First-principles data

1. Mg4PdGa2 in Cmmm, orthorhombic: r2SCAN meta-GGA interband ε2 (3 eV) 11, interband ε2 (5 eV) 4.4
2. Sr3Ag2Sn7 in P2/m, monoclinic: r2SCAN meta-GGA interband ε2 (3 eV) 12, interband ε2 (5 eV) 4.6
3. RaTeSe2 in Pm, monoclinic: r²SCAN+rVV10 interband ε2 (3 eV) 5.2, interband ε2 (5 eV) 4.4
4. NaZrS2 in R-3m: r2SCAN meta-GGA interband ε2 (3 eV) 4.8, interband ε2 (5 eV) 4.9